Calculated properties

| crystal | symmetry | system | theory | remark | result |
|---|---|---|---|---|---|
| α-cristobalite SiO2(101) with 4.9 single silanols per nm² | - | etch step (*O)3Si(SH) + H2O(g) → (*O)2Si(OH)(SH) + *OH (H2O breaking the Si-O back bond), 1.63 nm² cell | RPBE//r2SCAN+rVV10 | r2SCAN+rVV10 missed its lab check on barriers | activation barrier relative to the adsorbed reactants 1.97 eV; E(TS) − E(separated reactants) 1.67 eV; activation energy of the reverse reaction 0.02 eV |
| SiMe3(OH) adsorbed on amorphous Al2O3 with 7.2 OH per nm² | - | coverage 0.90 per nm², intact | HSE06-D3//r2SCAN+rVV10 | not checked against measurements; one small patch, and a learned potential made the glass; the surface is metastable, as it has a lower form | adsorption energy, defined as E(adsorbate/surface) − E(surface) − E(free adsorbate) -1.30 eV |
| zincblende SiGe | - | H_i-v_Si pair, atomically ordered alloy, C_3v-symmetric defect with q = +1 | HSE06 at r2SCAN's lattice | the cell may be too small | H–Ge bond length at the defect (64-site supercell, single k-point) 1.538 Å |
| interstitial oxygen in amorphous indium gallium zinc oxide (In:Ga:Zn = 1:4:1) | - | site hosting a peroxide (O₂²⁻) unit at defect charge 0, one O lying 2.19 and 2.19 Å from two In atoms, the other 1.87 Å from Ga and 2.27 Å from In | HSE06 (relaxed in HSE06) | a learned potential made the glass; not checked against measurements, and a related check on crystals missed; one site in one model; includes a lasting rearrangement of the glass; a lower form of another sort isn't counted | (0/−1) charge transition level below the CBM 1.05 eV; (−1/−2) charge transition level below the CBM 1.80 eV; (0/−1) charge transition level above the VBM 1.85 eV; (−1/−2) charge transition level above the VBM 1.11 eV |
| interstitial hydrogen close to the interface of o-Hf0.5Zr0.5O2(100) with amorphous Al2O3 | - | depth of 2.5 Å in amorphous Al2O3 from interface 2, 1 O neighbor(s) in charge state +1, 2 Al neighbor(s) in charge state -1 | HISS | one site in one model; the same calculation in HSE06 missed its lab check | effective U for charge state 0 -4.39 eV |
| polar orthorhombic (Pca21) HfO2 with Ce on 6.25% of the cation sites | - | (001) film at -2% biaxial strain, one quasi-random Hf30Ce2O64 cell, single domain, axis 1 the long one and 3 along the polarization as counted from fluorite | r2SCAN+rVV10 | not checked against measurements | elastic constant C11 463 GPa; elastic constant C22 417 GPa; elastic constant C33 431 GPa; elastic constant C23 158 GPa; elastic constant C13 149 GPa; elastic constant C12 204 GPa |
| GeSi3 | P-4m2, no. 115 | point defect Ag_Ge, atomically ordered alloy, each species in equilibrium with its pure elemental phase | r2SCAN with HSE06 band edges | not checked against measurements | formation energy (EF = Eg/2) 2.70 eV; thermodynamically stable charge state at EF = E_VBM + Eg/2 0.00 e |
| bare Ir(111) | - | Cl atom (in Cl2Si; bonded to Si, and to Ir of the surface) of reacted SiH2Cl2 (split into Cl2Si (on Ir) and 2 × H (on Ir)), coverage 0.98 per nm² | PBEsol ΔSCF on r2SCAN+rVV10 geometries | its lab check passed, but had no case like this; other products may be lower | Cl 2p3/2 core-level binding energy (CLBE, Fermi-level reference, aligned to one measured peak) 198.85 eV |
| anatase TiO2(101), initially without adsorbates, modified by swapping 1.7 O per square nanometre for 2 Cl apiece | - | reaction O(surface) + 2 HCl(g) → 2 Cl(surface) + H2O(g), surface unit cell of 1.16 nm² | HSE06//r2SCAN+rVV10 | not checked against measurements | cumulative average reaction energy up to this coverage, starting from zero -0.71 eV; avg. reaction energy, initial coverage 0.9 nm⁻², final coverage as stated -0.70 eV |
| clean Ru(0001) surface | - | reaction Ru(cymene)(chd) → Ru(cymene)* + chd* (Ru(cymene)(chd) = (1,3-cyclohexadiene)(p-cymene)ruthenium) at a full inhibitor layer of butanethiol (bound by BuSH → C4H9S* + ½ H2; 5.7 per nm²), 1.57 nm² surface unit cell | rev-vdW-DF2//r2SCAN+rVV10 | not checked against measurements; a surface atom is drawn up, over an unknown barrier; from a constrained structure, not a true saddle; its electronic state is in doubt | apparent barrier (transition state vs. separated reactants) 8.16 eV; activation energy from the adsorbed state 8.75 eV; ΔETS, inhibited minus uninhibited surface, each at its best site 10.37 eV |
| AlN(10-10), with one NH2 on each top Al and one H on each top N | - | reaction N-AlMe(OiPr)* + NH3 + NH3 → N-Al(NH2)(OiPr)* + CH4 + NH3 (co-reactant's ligand exchange; following N-H* + AlMe2(OiPr) → N-AlMe(OiPr)* + CH4; the grafted Al is bonded to one N and one NH2 of the surface), 0.93 nm² cell | rev-vdW-DF2//r2SCAN+rVV10 | r2SCAN+rVV10 missed its lab check on barriers; a higher saddle may lie on the way; the saddle covers only a later part of the step | activation barrier relative to the adsorbed state 2.20 eV; apparent activation energy (TS relative to the separated reactants) 1.40 eV; reverse activation energy from the adsorbed products 2.31 eV; maximum uphill energy along the full pathway through desorption, from any state to any later one 2.20 eV |
| a single Ru adatom at a B step (with a triangular microfacet) of Co(0001) | - | - | transition-state theory on RPBE | the same calculation in r2SCAN+rVV10 missed its lab check on barriers | edge-diffusion jump rate per path along the base of the step at 25 °C 4.7e+06 s⁻¹; edge-diffusion jump rate per path along the base of the step at 100 °C 6.3e+07 s⁻¹; edge-diffusion jump rate per path along the base of the step at 250 °C 1.2e+09 s⁻¹; edge-diffusion jump rate per path along the base of the step at 400 °C 6.3e+09 s⁻¹ |
| germanium (Ge) | Fd-3m, no. 227 | full screw dislocation, Burgers vector 1/2⟨110⟩, line along ⟨110⟩, core structure: glide set, reconstructed with a double period, dipole array with cores 20 Å apart | r2SCAN | not checked against measurements | lower end of the bond-angle range in the core region 92 deg; max. bond angle in the core region 126 deg; minimum Voronoi atomic volume deviation from the bulk value in the core region -3.3 %; most positive relative deviation of a core atom's Voronoi cell volume from its bulk value 5.6 % |
| amorphous In-Zn oxide (In:Zn = 1:1) | - | O atom (bonded to 1 In and 2 Zn; 3.95 Å from the defect) at interstitial H (charge -1; as a hydroxyl; nearest metals Zn at 2.7 Å, In at 2.7 Å, In at 2.8 Å, Zn at 2.8 Å and In at 3.0 Å) | r2SCAN | not checked against measurements; a learned potential made the glass; it may ionize in a larger cell; metals trap two of the electrons, and in HSE06 such forms are almost never as stable as charge +1; includes a lasting rearrangement of the glass; without the cell's charged background, about 0.2 eV higher per unit of positive charge; with the core hole its sign may differ | ΔEB(O 1s, initial state) with respect to the pristine-film O average -0.37 eV; defect-induced initial-state shift in the O 1s binding energy of the same atom 0.14 eV |
| amorphous indium gallium zinc oxide with an atomic ratio of In:Ga:Zn = 3:1:2 | - | O atom (neighbours In at 2.09 Å (which has 5 O), In at 2.16 Å (6 O), In at 2.19 Å (6 O); 3.59 Å from the defect) at an O vacancy (charge +2; the missing O was bonded to 2 In and 1 Ga; nearest metals Ga at 2.4 Å, In at 2.6 Å, Ga at 3.2 Å, In at 3.3 Å and Zn at 3.4 Å) | LAK with a full core hole on r2SCAN geometries | such values missed their lab check; a learned potential made the glass | shift in the O K-edge absorption threshold with respect to the same atom without the defect 0.23 eV; O K-edge XAS centroid shift vs. the same atom in the defect-free structure -0.01 eV |
| aqueous conversion of [Y(C6H5O7)(H2O)5] (dodecahedral, singlet, ligand bound by 1 alcohol OH and 2 carboxyl O, protonated at coordinated alcohol O) to [Y(C6H5O7)(H2O)6] (capped square antiprismatic, singlet, ligand bound by 1 alcohol OH and 2 carboxyl O, protonated at coordinated alcohol O) | - | balanced by liquid water; ligand, in any protonation state: citrate | ωB97M-V/SMD//B3LYP-D4 with no outer waters | not checked against measurements | standard Gibbs energy change at 25 °C 15.0 kJ/mol |